Calculations on P_O in monoclinic hafnium oxide (O sublattice position coordinated by 4 Hf atoms, mean separation 2.20 Å, total spin magnetization 0 μB (charge state +5), 1 μB (charge state +4), metastable state of the +5 defect) with DD-r²SCAN (remark: it has rearranged away from the named sites; one charge is never the lowest (negative U); an unsure charge correction) yield a mass-weighted atomic displacement between the relaxed +5 and +4 charge states of 6.83 amu^½ Å and a maximum atomic displacement between charge states +5 and +4 of 0.87 Å.

Calculations on Cᵢ in beta-silicon nitride (spin magnetic moments of 1 and 0 μB in charge states -3 and -4, respectively, metastable in charge state -3) with DFT-HSE06 (remark: one charge is never the lowest (negative U); the same atoms are lower as another defect; an unsure charge correction) yield a mass-weighted atomic displacement between the relaxed -3 and -4 charge states of 1.40 amu^½ Å and a maximum atomic displacement between charge states -3 and -4 of 0.18 Å.